Computed values

Calculations on ordered K$_{0.5}$Na$_{0.5}$LaBr$_{4}$ (P2/m) with r2SCAN+rVV10 yield a heat of formation of -2.1 eV atom⁻¹.
With DFT (r2SCAN), we obtain for Ca$_{2}$Pd$_{2}$Sn$_{3}$ (C2/m) a heat of formation of -0.7 eV atom⁻¹.
Calculations on Fe$_{16}$SiC$_{4}$ (C2/m) with DFT (r2SCAN) yield a heat of formation of 0.1 eV atom⁻¹.
Calculations on (NH$_{4}$)$_{2}$MoCl$_{6}$ (C2/m) with r2SCAN+U+rVV10 yield a heat of formation of -0.8 eV atom⁻¹.
Calculations on Cs$_{2}$KMoCl$_{6}$ (Fm-3m) with r2SCAN+U+rVV10 yield a heat of formation of -2.0 eV atom⁻¹.
Calculations on RaSrMnAmO$_{6}$ (F-43m) with r2SCAN+U yield a heat of formation of -2.8 eV atom⁻¹.
Calculations on FrFe$_{2}$Se$_{3}$ (Cmcm) with r2SCAN+rVV10 yield a heat of formation of -0.8 eV atom⁻¹.
With DFT (r2SCAN), we obtain for CoTi$_{3}$S$_{6}$ (P6$_{3}$22) a heat of formation of -1.3 eV atom⁻¹.
With DFT (r2SCAN), we obtain for LaIr$_{2}$Al$_{2}$ (I4/mmm) a heat of formation of -0.9 eV atom⁻¹.
With r2SCAN+rVV10, we obtain for C$_{29}$H$_{33}$BNO$_{2}$P (P1) a heat of formation of -0.1 eV atom⁻¹.
With r2SCAN+rVV10, we obtain for K$_{3}$Ag$_{3}$Ta$_{2}$Se$_{8}$ (C2/c) a heat of formation of -0.9 eV atom⁻¹.
With r2SCAN+U+rVV10, we obtain for Ti2I3Cl (#31) a heat of formation of -1.2 eV atom⁻¹.
With r2SCAN+rVV10, we obtain for Ba3Ga2Te6 (C2/c) a heat of formation of -1.3 eV atom⁻¹.
Calculations on Sc2RuSn2 (C2/m) with DFT (r2SCAN) yield a heat of formation of -0.6 eV atom⁻¹.
With DFT (r2SCAN), we obtain for Sc$_{2}$Mg$_{2}$Ag (I4/mmm) a heat of formation of -0.1 eV atom⁻¹.
With DFT (r2SCAN), we obtain for Rh$_{2}$CuSn (P4/mmm) a heat of formation of -0.3 eV atom⁻¹.
With DFT (r2SCAN), we obtain for Ba$_{2}$Mg$_{4}$Zn$_{3}$Al (P-4m2) a heat of formation of -0.1 eV atom⁻¹.
Calculations on Pu2H2Br3Cl (P3m1) with r2SCAN+rVV10 yield a heat of formation of -1.6 eV atom⁻¹.
With r2SCAN+rVV10, we obtain for C$_{12}$H$_{14}$N$_{2}$O$_{6}$S (C2/c) a heat of formation of -0.4 eV atom⁻¹.
Calculations on Na$_{6}$ZnBr$_{8}$ (Fm-3m) with r2SCAN+rVV10 yield a heat of formation of -1.6 eV atom⁻¹.
With r2SCAN+rVV10, we obtain for Tl$_{2}$Ba$_{3}$I$_{8}$ (C2/m) a heat of formation of -1.6 eV atom⁻¹.
With DFT (r2SCAN), we obtain for YSc$_{3}$Ag$_{4}$ (P4/mmm) a heat of formation of -0.3 eV atom⁻¹.
With DFT (r2SCAN), we obtain for La$_{3}$AgGa (Cmcm) a heat of formation of -0.4 eV atom⁻¹.
With r2SCAN+rVV10, we obtain for RbDySnCl$_{6}$ (P312) a heat of formation of -2.1 eV atom⁻¹.